Compound	Space group	System	Theory	Peak n-type ZT at room temperature with the calculated lattice thermal conductivity
ordered MgSn₀.₅Ge₀.₅N₂	Pmn2₁, no. 31	-	derived from AMSET without the carriers' screening of phonons (r2SCAN's bands fitted to HSE06's, with spin-orbit coupling), and from the phonons' Boltzmann equation (r2SCAN)	0.0023
AuScS₂	R3̄m, no. 166	-	derived from AMSET without the carriers' screening of phonons (r2SCAN's bands fitted to HSE06's, with spin-orbit coupling), and from the phonons' Boltzmann equation (r2SCAN)	0.053
AgGa2AsSe2	I-4m2	-	derived from AMSET without the carriers' screening of phonons (r2SCAN's bands fitted to HSE06's, with spin-orbit coupling), and from the phonons' Boltzmann equation (r2SCAN)	0.075
Bi₂TeS₂	R3̄m, no. 166	-	derived from AMSET without the carriers' screening of phonons (r2SCAN's bands fitted to HSE06's, with spin-orbit coupling), and from the phonons' Boltzmann equation (r2SCAN+rVV10)	0.0578
HgCd4Se5	R3m	-	derived from AMSET without the carriers' screening of phonons (r2SCAN's bands fitted to HSE06's, with spin-orbit coupling), and from the phonons' Boltzmann equation (r2SCAN+rVV10)	0.0581
wurtzite-stannite Cu₂CdGeS₄	-	-	derived from AMSET without the carriers' screening of phonons (r2SCAN's bands fitted to HSE06's, with spin-orbit coupling), and from the phonons' Boltzmann equation (r2SCAN)	0.0273
chalcopyrite CuAlS₂	-	-	derived from AMSET without the carriers' screening of phonons (r2SCAN's bands fitted to HSE06's, with spin-orbit coupling), and from the phonons' Boltzmann equation (r2SCAN)	0.0377
tetragonal LiBO₂	-	-	derived from AMSET without the carriers' screening of phonons (r2SCAN's bands fitted to HSE06's, with spin-orbit coupling), and from the phonons' Boltzmann equation (r2SCAN)	0.0029
ordered InSe₀.₇₅S₀.₂₅	Cm, no. 8	temperature: 300	derived from AMSET without the carriers' screening of phonons (r2SCAN's bands fitted to HSE06's, with spin-orbit coupling), and from the phonons' Boltzmann equation (r2SCAN+rVV10)	0.015
Cd2Ge2AsP3	C2	-	derived from AMSET without the carriers' screening of phonons (r2SCAN's bands fitted to HSE06's, with spin-orbit coupling), and from the phonons' Boltzmann equation (r2SCAN)	0.023
ScAlCO	P6₃mc, no. 186	-	derived from AMSET without the carriers' screening of phonons (r2SCAN's bands fitted to HSE06's, with spin-orbit coupling), and from the phonons' Boltzmann equation (r2SCAN)	0.0191
chalcopyrite CdSiAs₂	-	-	derived from AMSET without the carriers' screening of phonons (r2SCAN's bands fitted to HSE06's, with spin-orbit coupling), and from the phonons' Boltzmann equation (r2SCAN)	0.0309
Ag2ZnSiTe4	I-4	-	derived from AMSET without the carriers' screening of phonons (r2SCAN's bands fitted to HSE06's, with spin-orbit coupling), and from the phonons' Boltzmann equation (r2SCAN+rVV10)	0.159
MgHg₂Te₃	Cc, no. 9	-	derived from AMSET without the carriers' screening of phonons (r2SCAN's bands fitted to HSE06's, with spin-orbit coupling), and from the phonons' Boltzmann equation (r2SCAN+rVV10)	0.149
Zn2TeS	I-42d	temperature: 300	derived from AMSET without the carriers' screening of phonons (r2SCAN's bands fitted to HSE06's, with spin-orbit coupling), and from the phonons' Boltzmann equation (r2SCAN)	0.0064
Zn2GeS4	I-42m	-	derived from AMSET without the carriers' screening of phonons (r2SCAN's bands fitted to HSE06's, with spin-orbit coupling), and from the phonons' Boltzmann equation (r2SCAN)	0.0053
chalcopyrite CuGaSe2	I-42d	temperature: 300, bands: hse06, carriers: electrons, doping: 19	derived from AMSET without the carriers' screening of phonons (r2SCAN's bands fitted to HSE06's, with spin-orbit coupling), and from the phonons' Boltzmann equation (r2SCAN)	0.0213